According to r²SCAN, the (100) surface plane of InSn₂Y₂ (space group P4/mbm, No. 127) (film thickness 11.6 Å) has a work function φ of 3.36 eV. At the GGA-PBEsol level, Ba₃HgMg₃N₃Sr₃Zn₂ (space group Pmmm, No. 47) shows a B_0 of 43 GPa. At the GGA-PBEsol level, a neutral Pd vacancy in PdS (space group P-3m1) (under +2% of biaxial strain in the (0001) plane, 36-atom cell) shows an avg. 1NN radial relaxation around the defect (+ outward, − inward) of -0.018 Å and a maximum host-atom displacement of 0.152 Å. According to AM05, BrK₃O (space group P4/mbm, No. 127) has a calculated bandgap of 1.04 eV. At the rVV10 level, an atomically thin sheet of ClErS (space group Pmmn, No. 59) (thickness 1 layer) shows an E_vac − E_VBM of 6.79 eV. According to HSE, the (112̄0) surface plane of Cu₂P₂Th (space group P3̄m1, No. 164) (film thickness 5.9 Å) has a mean nearest-neighbour (NN) spacing of 2.438 Å, a separation of the film's two opposite outermost atomic planes of 4.124 Å and a separation of the closest pair of atoms of 2.328 Å. At the GGA-PBEsol level, an atomically thin sheet of AlCl₆Co shows a CBM depth below vacuum of 5.37 eV. According to GGA-PBEsol, a neutral O interstitial in Ti2SiAs3 (space group P-4m2) (24-atom cell, from the pure elements) has an energy of formation of -1.61 eV. At the r²SCAN level, the (101) surface plane of CuSb₂U (space group P4/nmm, No. 129) (film thickness 7.8 Å) shows a work function φ of 4.35 eV. At the r²SCAN level, the (100) surface plane of alpha-O₅V₂ (film thickness 3.5 Å) shows a mean nearest-neighbour (NN) spacing of 1.666 Å, a separation of the film's two opposite outermost atomic planes of 2.437 Å and a separation of the closest pair of atoms of 1.577 Å. According to HISS, the (010) surface plane of Ba₃IrO₆ (space group C2/m, No. 12) (film thickness 12.0 Å) (remark: not the ground state) has a calculated bandgap of 2.45 eV. According to PBEsol+DMFT, a Br_B center in BCr₂ (space group I4/mcm, No. 140) (sublattice concentration 1/8) has a largest lasting magnetic moment of any d shell in the paramagnetic regime of 0.292 μB and a maximum short-time (τ = 0) d-shell moment of 1.992 μB. At the r²SCAN level, a Sn_As center (6-fold site) in As₂CdSr₂ (space group Cmc2₁, No. 36) (sublattice concentration 1/12) shows a net μ_spin per cell of 1 μB and a largest atomic spin magnetic moment of 0.274 μB. According to HSE, CoPt₈ (space group I4/mmm, No. 139) has a magnetic moment of 0.57 μ_B/atom. According to GGA-PBEsol, GeHf₂SiTi (space group Cm, No. 8) has an average volume per atom of 17.4 Å^3/atom. At the HSE level, a V_Te⁰ center (site 1 of 2) in PSnTe₂Y₄ (space group P2/m, No. 10) (32-site supercell, all Δμ = 0 relative to the elemental phases) (remark: doubtful: it includes the strain energy of another functional's geometry) shows an energy of formation of 4.24 eV. According to DFT-LDA, a Pt_Co center (site 1 of 8) in Co₈Ni₃Rh₅ (space group P3m1, No. 156) (12.5% Pt-doped) has a N(E) within ~0.4 eV of E_F of 1.306 states/eV per atom, a spin polarisation of the electronic states near the Fermi level of -19.76 %, a net μ_spin per cell of 14.98 μB and a largest atomic spin magnetic moment of 1.750 μB. According to HISS+SOC, the (112̄0) surface plane of BaGaGeH (space group P3m1, No. 156) (film thickness 4.3 Å) has a calculated bandgap of 1.10 eV. According to r²SCAN, the (100) surface plane of AgHfNb (space group P4/nmm, No. 129) (film thickness 8.5 Å) has a N(E) within ~0.2 eV of E_F of 0.787 states/eV per atom. According to r²SCAN, the (110) surface of LiTaCoAl (space group F-43m) (8.3 Å film) has a work function φ of 3.47 eV. According to HSE, the (001) surface plane of AlCoTi (space group Cmcm, No. 63) (film thickness 4.0 Å) has a calculated bandgap of 0.00 eV. According to r²SCAN, orthorhombic FeO₃Y has a magnetic moment of 1.00 μ_B/atom. According to GGA-PBEsol, a Fᵢ⁰ center in F₆FrOs (space group R3̄, No. 148) (supercell size: 24 atoms) has a calculated widest gap in the density of states around E_F of 0.797 eV and a calculated occupied-unoccupied gap of 0.064 eV. At the SevenNet-0+D3(BJ) (machine-learned potential) level, a S_Sn⁰ center in 2H-S₂Sn (S-rich environment, 27 atoms per supercell) shows an energy of formation of 1.47 eV. According to GGA-PBEsol, AuCu₂Zn (space group Pmm2, No. 25) has a v_t (polycrystal) of 1.750 km/s and a Debye temperature from elastic constants of 248.4 K. According to r²SCAN, La2Pd2PAsO2 (space group P4mm) has an average volume per atom of 18.3 Å^3/atom. According to HSE, the (110) surface plane of Mg₄NiRh (space group P4/mmm, No. 123) (film thickness 8.8 Å) (remark: doubtful: it includes the strain energy of another functional's geometry) has an E_surf of 1.25 J m-2. At the BEEF-vdW level, the (110) surface of MgZrCo (space group Cmcm) (12.4 Å film) shows a work function φ of 3.04 eV. At the SCAN0 level, N₄NbTaZn (space group Imma, No. 74) shows an average volume per atom of 11.7 Å^3/atom. According to r²SCAN, a Liᵢ⁰ center in Bi₂LaY (space group R3̄m, No. 166) (28-site supercell, all Δμ = 0 relative to the elemental phases) has an energy of formation of 0.03 eV. According to r²SCAN, a film with its surfaces parallel to the (112̄0) planes of BRbS₂ (thickness ≈ 8 Å, Cs substituted for the outermost Rb) has a CBM depth below vacuum of 0.99 eV. According to HSE, a Va_C⁰ center (site 2 of 3) in C₅Ti₃V₂ (space group C2/m, No. 12) (supercell size: 30 atoms) has a N(E) within ~0.4 eV of E_F of 0.232 states/eV per atom.